Computed values

We ran DFT-r2SCAN on orthorhombic MgAuO2 (Cmmm, No. 65) (remark: doubtful: two programs disagree under PBEsol) and found that its enthalpy of formation is -1.5 eV atom⁻¹.
When La6As2SbBiP2 (C2/m) is calculated with DFT-PBEsol, the enthalpy of formation is -1.4 eV atom⁻¹.
We ran DFT-r2SCAN on monoclinic NaMoO3F (P2_1/m, No. 11) and found that its enthalpy of formation is -2.4 eV atom⁻¹.
We ran PET-MAD-S 1.6 (machine-learned potential) on rhombohedral ThNF (R-3m, No. 166) and found that its enthalpy of formation is -3.2 eV atom⁻¹.